DFT results

When GaYN2 in R-3m (at the lattice parameters of YInN2) is calculated with GGA-PBEsol (remark: doubtful), the relative permittivity εr (electronic contribution, averaged over directions) is 10.26 and the directionally averaged long-wavelength refractive index is 3.203.